DFT results

gaseous Mo(O2CH), name: (formato)molybdenum by ωB97M-V//ωB97X-D3(BJ) => ΔE_relax (cation, neutral geometry → cation geometry) -0.79 eV
gaseous AsO2(OH), name: hydroxodioxoarsenic by ωB97M-V//ωB97X-D3(BJ) => ΔE_relax (cation, neutral geometry → cation geometry) -0.55 eV, energy of the relaxed anion relative to the anion at the neutral geometry -1.55 eV
gaseous PMe2(NEt2), name: (diethylamino)dimethylphosphine by ωB97M-V//ωB97X-D3(BJ) => ΔE_relax (cation, neutral geometry → cation geometry) -0.96 eV
gaseous ReOCl, name: chlorooxorhenium by ωB97M-V//ωB97X-D3(BJ) => ΔE_relax (cation, neutral geometry → cation geometry) -0.04 eV, energy of the relaxed anion relative to the anion at the neutral geometry -0.26 eV
gaseous WCl5(NEtMe), name: pentachloro(ethylmethylamido)tungsten by ωB97M-V//ωB97X-D3(BJ) (remark: the ion is at best metastable) => ΔE_relax (cation, neutral geometry → cation geometry) -0.92 eV
gaseous AlMe2(NEtMe), name: (ethylmethylamido)dimethylaluminium by ωB97M-V//ωB97X-D3(BJ) => ΔE_relax (cation, neutral geometry → cation geometry) -0.42 eV
gaseous LaCl, name: lanthanum monochloride by ωB97M-V//ωB97X-D3(BJ) (remark: a ground state's spin is unsure; spin-contaminated; not a one-electron transition, so may not be a spectrum's first strong band) => ΔE_relax (cation, neutral geometry → cation geometry) -0.02 eV
gaseous Cu(OMe), name: methoxocopper by ωB97M-V//ωB97X-D3(BJ) => ΔE_relax (cation, neutral geometry → cation geometry) -0.13 eV, energy of the relaxed anion relative to the anion at the neutral geometry -0.04 eV
gaseous SiMe(SiH3), name: methyl(silyl)silicon by ωB97M-V//ωB97X-D3(BJ) => ΔE_relax (cation, neutral geometry → cation geometry) -0.51 eV, energy of the relaxed anion relative to the anion at the neutral geometry -0.17 eV
gaseous RuF(CO)4, name: tetracarbonylfluororuthenium by ωB97M-V//ωB97X-D3(BJ) => ΔE_relax (cation, neutral geometry → cation geometry) -0.47 eV, energy of the relaxed anion relative to the anion at the neutral geometry -0.61 eV
gaseous RuMe2, name: dimethylruthenium by ωB97M-V//ωB97X-D3(BJ) => ΔE_relax (cation, neutral geometry → cation geometry) -0.12 eV
gaseous HfH2Cl2, name: dichlorodihydridohafnium by ωB97M-V//ωB97X-D3(BJ) => cation relaxation energy (E_rearranged − E_neutral geometry) -2.14 eV, energy of the relaxed anion relative to the anion at the neutral geometry -0.18 eV
gaseous CuCp(NMe3), name: (cyclopentadienyl)(trimethylamine)copper by ωB97M-V//ωB97X-D3(BJ) => ΔE_relax (cation, neutral geometry → cation geometry) -0.08 eV
gaseous Mo(PhEt)(CO)3, name: tricarbonyl(ethylbenzene)molybdenum by ωB97M-V//ωB97X-D3(BJ) => ΔE_relax (cation, neutral geometry → cation geometry) -0.39 eV
gaseous GaCl2(NH3), name: amminedichlorogallium by ωB97M-V//ωB97X-D3(BJ) => ΔE_relax (cation, neutral geometry → cation geometry) -1.38 eV, energy change on geometry relaxation after vertical electron attachment to the neutral (anion breaks into loosely associated fragments) -0.98 eV
gaseous FeOBr, name: bromooxoiron by ωB97M-V//ωB97X-D3(BJ) (remark: spin-contaminated) => ΔE_relax (cation, neutral geometry → cation geometry) -0.47 eV
gaseous Se(CF3)2, name: bis(trifluoromethyl)selenium by ωB97M-V//ωB97X-D3(BJ) => ΔE_relax (cation, neutral geometry → cation geometry) -0.36 eV
gaseous OsO2, name: osmium dioxide by ωB97M-V//ωB97X-D3(BJ) (remark: spin-contaminated) => ΔE_relax (cation, neutral geometry → cation geometry) -0.29 eV
gaseous Pt(PF3), name: (trifluorophosphine)platinum by ωB97M-V//ωB97X-D3(BJ) => ΔE_relax (cation, neutral geometry → cation geometry) -0.31 eV, energy of the relaxed anion relative to the anion at the neutral geometry -0.17 eV
gaseous ZnMe(OH), name: hydroxo(methyl)zinc by ωB97M-V//ωB97X-D3(BJ) => ΔE_relax (cation, neutral geometry → cation geometry) -0.48 eV
gaseous RuO2F2, name: difluorodioxoruthenium by ωB97M-V//ωB97X-D3(BJ) => ΔE_relax (cation, neutral geometry → cation geometry) -0.35 eV, energy of the relaxed anion relative to the anion at the neutral geometry -0.47 eV
gaseous TiCl3(SMe), name: trichloro(methanethiolato)titanium by ωB97M-V//ωB97X-D3(BJ) => ΔE_relax (cation, neutral geometry → cation geometry) -0.48 eV, energy of the relaxed anion relative to the anion at the neutral geometry -0.49 eV
gaseous Mg(thd)2, name: bis(2,2,6,6-tetramethyl-3,5-heptanedionato)magnesium by ωB97M-V//ωB97X-D3(BJ) => ΔE_relax (cation, neutral geometry → cation geometry) -0.46 eV
gaseous RuI3, name: ruthenium triiodide by ωB97M-V//ωB97X-D3(BJ) (remark: a ground state's spin is unsure) => ΔE_relax (cation, neutral geometry → cation geometry) 0.01 eV